DFT results

With PBEsol, we obtain for Co segregant at the Σ3 (111)[1-10] STGB in bcc W (one solute atom per 0.70 nm²) (remark: the same calculation in r2SCAN missed its lab check) an E_seg at the most favorable segregation site, relative to a substitutional site in bulk W (negative if bound) of -1.93 eV.